Simulation summary

- trigonal ZrGa2Al [#164]: r2SCAN meta-GGA mass per unit volume 6.28 g/cm3, energy above the convex hull of competing phases 73 meV/atom, E_coh per atom 4.22 eV per atom, electronic DOS g(EF) 0.41 per eV per atom
- monoclinic Ag2Nb3O7F3 [#9]: r2SCAN+rVV10 mass per unit volume 5.41 g/cm3, energy above the convex hull of competing phases -4 meV/atom, E_coh per atom 5.80 eV per atom
- monoclinic mercury(II) metavanadate [#12]: r2SCAN+rVV10 mass per unit volume 6.11 g/cm3, energy above the convex hull of competing phases 6 meV/atom, E_coh per atom 5.15 eV per atom
- cubic In3TaTe4 [#217]: r2SCAN meta-GGA mass per unit volume 6.01 g/cm3, energy above the convex hull of competing phases 201 meV/atom, E_coh per atom 3.28 eV per atom
- hexagonal Ba2CaH6 [#187]: r2SCAN+rVV10 mass per unit volume 3.82 g/cm3, E_coh per atom 2.91 eV per atom
- monoclinic Y2Hf3N6 [#12]: r2SCAN meta-GGA mass per unit volume 8.73 g/cm3, energy above the convex hull of competing phases 32 meV/atom, E_coh per atom 6.99 eV per atom
- scheelite-type scandium(III) phosphate: r2SCAN meta-GGA mass per unit volume 4.04 g/cm3, energy above the convex hull of competing phases 107 meV/atom, E_coh per atom 6.19 eV per atom; vs measured: ScPO4 (pretulite, I41/amd): density = 3.71 g/cm³ (calculated from X-ray cell)
- rhombohedral Mn4ScN5 [#166]: r2SCAN meta-GGA mass per unit volume 5.77 g/cm3, energy above the convex hull of competing phases 49 meV/atom, E_coh per atom 4.95 eV per atom, electronic DOS g(EF) 0.28 per eV per atom